Q: What does r²SCAN give for the (100) surface of CdTe [F-43m] (19.7 Å slab, with a stepped cut in a cell of 6.55 × 6.55 Å, for the outermost Cd atom) (remark: the clean faces are a reconstruction, which may need heat to form; may depend on the slab's thickness)?
A: The q_Bader is 0.48 e and the closest Cd-Te contact is 2.636 angstrom.

Q: What does r²SCAN give for beryllium telluride(111) surface [F-43m, no. 216] (Te atom 0.06 Å beneath the outermost atom on one side of a stepped slab, thickness 19.6 Å, in-plane cell 8.01 Å × 8.01 Å, cell angle 60°) (remark: may depend on the slab's thickness)?
A: The q_Bader is -1.51 e and the closest Te-Be contact is 2.324 angstrom.

Q: What does r²SCAN give for the (111) surface of FeAl [Pm-3m] (16.4 Å slab, with a stepped cut in a cell of 4.02 × 6.96 Å, for the Fe atom 0.78 Å below the outermost atom) (remark: a lower, probably false magnetic state was set aside)?
A: The q_Bader is -0.78 e and the shortest Fe-Fe interatomic distance is 2.342 angstrom.

Task: estimate the r²SCAN result for hafnium disilicide(110) surface [Cmcm, no. 63] (C49 structure, axes c < a < b, 17.7 Å slab, cut between atomic planes 0.70 Å apart, with Si outermost on both sides, reconstructed in a cell of 3.64 × 15.05 Å, on one of the slab's two faces, for the outermost Si atom) (remark: r2SCAN probably overstates the clean faces' magnetism; may depend on the slab's thickness; the slab may have begun to change phase, so it may depend on the thickness).
Answer: q_Bader (lower of 2 distinct values) -0.40 e, q_Bader (higher of 2 distinct values) -0.06 e, shortest Si-Si distance, lower of its 2 distinct values 2.276 angstrom, nearest-neighbour Si-Si distance, larger of 2 distinct values 2.328 angstrom and atomic magnetic moment 0.00 Bohr magnetons

Task: estimate the r²SCAN result for nickel monosilicide(100) surface [Pnma, no. 62] (MnP-type structure, axes b < a < c, 15.3 Å slab, with a stepped cut in a cell of 6.49 × 6.49 Å at 118°, on one of the slab's two faces, for the Si atom 0.68 Å below the outermost atom) (remark: may depend on the slab's thickness).
Answer: q_Bader 0.47 e and closest Si-Ni contact 2.251 angstrom

Task: estimate the r²SCAN result for titanium diboride(10-10) surface [P6/mmm, no. 191] (AlB2-type structure, 15.7 Å thick slab, stepped surface, 3.02 × 6.45 Å cell, B atom 0.76 Å below the topmost atom) (remark: r2SCAN probably overstates the clean faces' magnetism).
Answer: q_Bader -0.80 e and shortest B-B interatomic distance 1.716 angstrom

Q: What does r²SCAN give for zinc(II) oxide(0001) surface [P63mc, no. 186] (wurtzite phase, slab thickness 20.9 Å, stepped cut, in-plane cell vectors of 6.48 and 6.48 Å at 60° to each other, O at a depth of 0.85 Å from the outermost atom on one face) (remark: may depend on the slab's thickness)?
A: The q_Bader is -1.25 e and the closest O-Zn contact is 1.954 angstrom.